Simulation summary

Crystal; Space group; Case; Theory; Remark; Result
diamond cubic Si; Fd-3m; N on Si's site next to interstitial Ni, charge +1, Cs symmetry, local vibrational mode: the only one found about its light atoms; PBEsol at r2SCAN's lattice; "the structure may be metastable in r2SCAN; further local modes may be missing"; harmonic vibrational frequency (64-site supercell, single k-point) 620 cm⁻¹
SiO2(101) (α-cristobalite, 4.9 single silanols/nm²); -; "band of the Si-O stretch of O bonded to Hf and Si (mixed with the Hf-O stretch of O bonded to Hf and Si; one mode per cell) at the reacting site after the step O-H* + HfBr4 → O-HfBr3* + HBr, in-plane cell area of 1.6 nm²"; rev-vdW-DF2; "such values missed their lab check in r2SCAN+rVV10; the product may have lower forms"; harmonic wavenumber 993 cm⁻¹
β-Si3N4; -; point defect N_Si, charge +2, Cs symmetry, local vibrational mode: the 2nd highest of 4; HSE06 at r2SCAN's lattice; may lie within the host's longitudinal optical band; harmonic wavenumber 1195 cm⁻¹
wurtzite GaN; P63mc; Fe on Ga's site next to interstitial H, charge +1, C3v symmetry, local vibrational mode: the highest of 3, mainly a stretch of N-H; r2SCAN; -; "harmonic wavenumber 3441 cm⁻¹; ω_harm (defect H → D) 2508 cm⁻¹; harmonic frequency ω with nitrogen-15 substituted for one nitrogen-14 atom at a distance of 1.02 Å from the defect's hydrogen 3434 cm⁻¹"